Calculated properties

HSE06 gives a vacancy–H defect pair ($\mathrm{V_{N}}$–$\mathrm{H_{i}}$) in h-boron nitride (at the measured lattice, charge +1, spin 1/2, about Cs symmetry, nucleus: B with 3 N at 1.44 to 1.49 Å, 2.43 Å from the atom with the most spin, mean of 2 alike) (remark: this charge is never the stable one; in a test radical the isotropic part was over 25% off the all-electron value) a principal ¹¹B hyperfine value (smallest in size) of 5.55 MHz, a principal ¹¹B hyperfine value (middle in size) of 5.91 MHz, a principal ¹¹B hyperfine value (largest in size) of 8.41 MHz and a core-polarization part of the isotropic ¹¹B hyperfine coupling of -0.62 MHz.